First-principles data

According to r²SCAN, a (11-20) slab of hexagonal Au<sub>2</sub>BiIn (P-6m2) (6.6 Å thick film) has a theoretical band gap of 0.00 eV.
According to PBE, a nanosheet of tetragonal FIPb (P4/nmm) (2 layers thick) has a theoretical band gap of 2.12 eV.